Simulation summary

According to DFT (r2SCAN), cubic HfO2 (space group Fm-3m) (remark: doubtful: it includes the strain energy of another functional's geometry) has a structural energy difference relative to the P42/nmc form of 37.11 meV per atom.
According to MACE-MPA-0 (machine-learned potential), ZrSe2 (space group P21/c) has a structural energy difference relative to the P42/nmc form of -152.1 meV per atom.
According to AM05, cubic ZrS2 (space group Fm-3m) (remark: doubtful: it includes the strain energy of another functional's geometry) has a structural energy difference relative to the P42/nmc form of 55.63 meV per atom.
According to PET-OMat-S (machine-learned potential), cubic HfS2 (space group Fm-3m) has a structural energy difference relative to the P42/nmc form of 83.85 meV per atom.